| Formula | Symmetry | Theory | Remark | Energy of mixing from RuCu4Al2 and RuPt4Al2 in the I4mm structure [meV/atom] |
|---|---|---|---|---|
| Ru2Cu7PtAl4 intermetallic | No. 38 | HSE06 hybrid DFT | doubtful: it includes the strain energy of another functional's geometry | -64.72 |
| RuCuPt3Al2 | I4mm | HSE06 hybrid DFT | doubtful: it includes the strain energy of another functional's geometry | -145.1 |